Simulation summary

Compound	Symmetry	System	Functional	Remark	Result
AgGaGeSe₄	I-4	n-type conduction	r²SCAN + spin-orbit coupling	-	maximum S²σ/τ at 300 K for abs(S) ≥ 100 μV/K 2.0 ×10¹⁰ W/(m K² s); maximum S²σ/τ at 600 K for abs(S) ≥ 100 μV/K 21 ×10¹⁰ W/(m K² s)
stannite Cu₂HgGeS₄	-	hole transport	HSE06 + spin-orbit coupling	-	maximum S²σ/τ at 300 K 15 ×10¹⁰ W/(m K² s); maximum S²σ/τ at 600 K 42 ×10¹⁰ W/(m K² s); maximum S²σ/τ at 900 K 73 ×10¹⁰ W/(m K² s)
InGaAl₂O₆	C2/c	n-type conduction	HSE06 + spin-orbit coupling	-	maximum S²σ/τ at 300 K 2.5 ×10¹⁰ W/(m K² s); maximum S²σ/τ at 600 K 6.9 ×10¹⁰ W/(m K² s); maximum S²σ/τ at 900 K 12 ×10¹⁰ W/(m K² s)
RbSc₅Te₈	C2/m	n-type conduction	r²SCAN + spin-orbit coupling	The undoped crystal's own electrons and holes change the coefficient by 10 μV/K or more up to 10¹⁹ per cm³ at 600 K and up to 10²⁰ at 900 K, and the second set's often at heavier doping and lower temperature too. Those values, of which some even have their sign reversed, hang on the gap, and on giving electrons and holes the same relaxation time. r2SCAN usually makes a gap too narrow. HSE06 gives these bands a gap of 0.71 eV	maximum S²σ/τ at 300 K 12 ×10¹⁰ W/(m K² s); maximum S²σ/τ at 600 K 23 ×10¹⁰ W/(m K² s); maximum S²σ/τ at 900 K 30 ×10¹⁰ W/(m K² s)
Sr2InAlS5	Cmc21	holes	HSE06 + spin-orbit coupling	-	maximum S²σ/τ at 300 K 12 ×10¹⁰ W/(m K² s); maximum S²σ/τ at 600 K 22 ×10¹⁰ W/(m K² s); maximum S²σ/τ at 900 K 28 ×10¹⁰ W/(m K² s)
Si₇C	P-43m	n-type conduction	HSE06 + spin-orbit coupling	-	maximum S²σ/τ at 300 K 2.7 ×10¹⁰ W/(m K² s); maximum S²σ/τ at 600 K 12 ×10¹⁰ W/(m K² s); maximum S²σ/τ at 900 K 27 ×10¹⁰ W/(m K² s)
In₈As₇P	F-43m	hole transport	r²SCAN + spin-orbit coupling	The undoped crystal's own electrons and holes change the coefficient by 10 μV/K or more up to 10¹⁸ per cm³ at 300 K, up to 10¹⁹ at 600 K and up to 10¹⁹ at 900 K, and the second set's often at heavier doping and lower temperature too. Those values, of which some even have their sign reversed, hang on the gap, and on giving electrons and holes the same relaxation time. r2SCAN usually makes a gap too narrow. HSE06 gives these bands a gap of 0.47 eV	maximum S²σ/τ at 300 K for abs(S) ≥ 100 μV/K 5.8 ×10¹⁰ W/(m K² s); maximum S²σ/τ at 600 K for abs(S) ≥ 100 μV/K 27 ×10¹⁰ W/(m K² s)
Sm₃AuO₆	P-1	n-type conduction	r²SCAN + spin-orbit coupling	-	maximum S²σ/τ at 300 K 9.2 ×10¹⁰ W/(m K² s); maximum S²σ/τ at 600 K 17 ×10¹⁰ W/(m K² s); maximum S²σ/τ at 900 K 23 ×10¹⁰ W/(m K² s)